First-principles data

SrGeV2O8 in C2/m; PBEsol; ε(0): 11.9
LiCd2AlS4 in I-42m; PBEsol; ε(0): 8.3
PbSn2ZnSe2S2 in Cm; PBEsol (remark: doubtful); ε(0): 34.1
FrYSe2 in R-3m; r²SCAN; ε(0): 12.1
CuAlGaS3Br in Cm, +1.5% [001]/[010] shear strain; PBEsol (remark: doubtful); ε(0): 8.4
trirutile ZnTa2O6, uniaxial strain ∥ [001]: -3%; r²SCAN; ε(0): 36.0 [lab value: unstrained ZnTa2O6 (Pbcn): static permittivity = 37.6 (ceramic, microwave frequency)]
BaSrAgAuO4 in P-1; r²SCAN (remark: doubtful); ε(0): 15.7
Sr2CAs2BrI in Cm; r²SCAN; ε(0): 11.4
AgBSe2 in Cc, at 4 GPa; r²SCAN (remark: doubtful: this method may have relaxed the cell to another structure than the given one); ε(0): 9.8
VSbO5 in P4/nmm; PBEsol+U+D3(BJ)-ATM (remark: doubtful: it relaxed to a cell whose proportions differ from the given one's by over 8%); ε(0): 26.7
ordered Al0.6Ga0.4Sb0.4As0.6 in Cm; PBEsol (remark: doubtful); ε(0): 14.2
Sr2Sn3O8 in C2/m; PBEsol; ε(0): 9.5